| crystal | symmetry | case | method | remark | formation energy E_f [eV] |
|---|---|---|---|---|---|
| FePt6Cu | No. 225 | neutral antisite Fe on the Cu sublattice (Fe_{Cu}), 32-atom cell, from the pure elements | TM | not the ground state; doubtful: it includes the strain energy of another functional's geometry | -0.6 |
| Sb2Se | P-3m1 | neutral Se interstitial, 36-atom cell, Se-rich | SOGGA | doubtful: it includes the strain energy of another functional's geometry | 1.0 |
| Ag6Sn5 | No. 15 | neutral vacant Sn site (Va_{Sn}) (site 3 of 3), 44-atom cell, Sn-rich | r²SCAN+D3(BJ)-ATM | doubtful: it includes the strain energy of another functional's geometry | 0.9 |
| Mg2Sc3Pd3 | No. 193 | neutral vacant Sc site (Va_{Sc}), 32-atom cell, from the pure elements | HSE | doubtful: it includes the strain energy of another functional's geometry | 2.8 |
| Sr2CrNbO6 | C2/m | neutral O vacancy (5-fold site), 30-atom cell, from the pure elements | HSE | not the ground state; doubtful: it includes the strain energy of another functional's geometry | 5.7 |
| NbVGe2Sb2 | No. 99 | neutral antisite vanadium on the Nb sublattice, 24-atom cell, from the pure elements | r²SCAN+D3(BJ) | - | 0.7 |
| GaAl5P4As2 | No. 8 | neutral antisite Ga on the As sublattice (Ga_{As}) (next to 2 Al and 2 Ga), 36-atom cell, from the pure elements | GGA-PBEsol | doubtful | 2.6 |
| BaCaIr2N2 | P-4m2 | neutral N interstitial, 24-atom cell, from the pure elements | PET-OMat-S (machine-learned potential) | - | 1.5 |